[HSE06] O vacancy near the interface of HfO2/SiO2 on Si(110), Hf-coordinated site (CN = 3) in a-HfO2, d = 0.9 Å from interface 2, the first SiO2/HfO2 junction (remark: one site in one model; shallow levels aren't counted; a lower structure may be missing): stable charge state at the Si VBM = 2 e, thermodynamically stable charge state for E_F at the Si CBM = 0.00 e
[r2SCAN] nitrogen vacancy near the interface of silicon (001) with Si4O5N2, within a-Si4O5N2, 0.4 Å beyond interface 1, first shell of 3 Si (remark: one site in one model; shallow levels aren't counted; the defect moves or rebonds away from this site): stable charge state at the Si VBM = 1 e, thermodynamically stable charge state for E_F at the Si CBM = 0.00 e
[HISS] single Si vacancy in the near-interface region of Si3N4 on (001)-oriented Si, Si side of interface 2, 1.1 Å in, 2×N + 2×Si bonding (remark: one site in one model; shallow levels aren't counted; includes a wider rearrangement of the stack): stable charge state at the Si VBM = 2 e, thermodynamically stable charge state for E_F at the Si CBM = -2 e
[r2SCAN] interstitial H near the interface of SiO2 on Si(001) under 1.5% biaxial tension, Δz = 8.2 Å into Si from interface 1, 2 Si bonded in the +1 state, 1 Si in the -1 state (remark: one site in one model; shallow levels aren't counted): stable charge state at the Si VBM = 1 e, thermodynamically stable charge state for E_F at the Si CBM = 0.00 e
[TASK] silicon dangling bond with two Si neighbors and one O neighbor, near the interface of a Hf0.5Zr0.5O2/SiO2 bilayer on Si(001), 0.6 Å beneath the top (001) surface of Si in contact with SiO2, interface 1 (remark: one site in one model; shallow levels aren't counted): stable charge state at the Si VBM = 1 e, thermodynamically stable charge state for E_F at the Si CBM = 0.00 e
[r2SCAN] dangling bond on a silicon atom with two Si and one O nearest neighbors, in the vicinity of the HfO2/Si(001) interface, d = 0.6 Å into Si, interface 2: lower Si(001)/HfO2 (remark: one site in one model; shallow levels aren't counted): stable charge state at the Si VBM = 1 e, thermodynamically stable charge state for E_F at the Si CBM = -1 e
[r2SCAN] a Si dangling bond (backed by three Si) near the interface of Al2O3 on Si(001), 0.9 Å into the Si from interface 1, the upper (001) face of Si against Al2O3 (remark: one site in one model; shallow levels aren't counted): stable charge state at the Si VBM = 0.00 e, thermodynamically stable charge state for E_F at the Si CBM = -1 e